{"formula": "OsHBr₆", "sg": "#12", "case": "at a pressure of 2 GPa", "xc": "TASK", "largest on-site spin moment [Bohr magnetons]": 1.885}
{"formula": "LaGd₂Al₃Te₆", "sg": "#1", "xc": "GGA-PBEsol", "net magnetic moment μ [μ_B/atom]": 1.17}
{"formula": "MgYNO", "sg": "#123", "xc": "AM05", "computed minimum vertical band gap [eV]": 0.997}
{"formula": "VMnAl", "sg": "#107", "xc": "MACE-MPA-0 (machine-learned potential)", "bulk elastic modulus [GPa]": 163}
{"formula": "In4SbPBi2", "sg": "I-4", "case": "+1% biaxial strain in the (001) plane", "xc": "r²SCAN", "remark": "without LO-TO splitting", "top zone-centre optical mode [1/cm]": 284}
{"formula": "NiCu₅", "sg": "#187", "xc": "vdW-DF-cx", "average volume per atom [Å³/atom]": 11.3}
{"formula": "CsCdTlF₄", "sg": "#107", "xc": "G0W0+BSE", "binding energy of the lowest zero-momentum exciton [eV]": 0.985, "optical gap (lowest bright exciton) [eV]": 5.703, "refractive index at λ = 589 nm from the Bethe–Salpeter equation": 1.749}
{"formula": "K₃NaN₄Br₂", "sg": "#8", "xc": "r2SCAN+SOC", "remark": "doubtful: it includes the strain energy of another functional's geometry", "formation energy per atom [eV atom⁻¹]": -0.86}
{"formula": "PdIn₂", "sg": "#166", "xc": "OFR2", "formation energy per atom [eV atom⁻¹]": -0.24}
{"formula": "MgSeO", "sg": "#198", "xc": "GGA-PBEsol", "Δn (ne − no)": 0.000}
{"formula": "MnGa4", "sg": "Im-3m", "case": "-1% biaxial strain in the (111) plane", "xc": "HSE", "average volume per atom [Å³/atom]": 17.8}
{"formula": "Ag₃ScIn₂Se₆", "sg": "#12", "xc": "HSE", "computed band gap [eV]": 1.61}